| Compound | Case | Theory | Remark | Result |
|---|---|---|---|---|
| clean α-Al2O3(0001) slab | surface Al atom (bonded to 3 O, and to O of the adsorbate; 0.5 Å above the adsorbate-free surface's top heavy atom) beside reacted acetic acid (split into C2H3O2 (on Al) and H (on O)), 0.73 nm⁻² coverage | HSE06 ΔSCF on r²SCAN+rVV10 geometries | its calibration, in a metal, may not carry over; other products may be lower | Al 2p3/2 core-electron binding energy (CEBE) from the adsorbate-free substrate's vacuum level on a scale anchored to one measured line 78.73 eV |
| bare NiAl(110) | surface Al atom (bonded to 6 Ni and 4 Al, and to Zn of the adsorbate; level with the adsorbate-free surface's top heavy atom; one of 2 alike) beside intact adsorbed ZnMe2, coverage 1.08 per nm² | PBEsol ΔSCF on r²SCAN+rVV10 geometries | its lab check passed, but had no case like this; its calibration, in a metal, may not carry over; at best metastable, as a reacted form is lower | Al 2p3/2 core-level binding energy (CLBE, Fermi-level reference, aligned to one measured peak) 72.48 eV |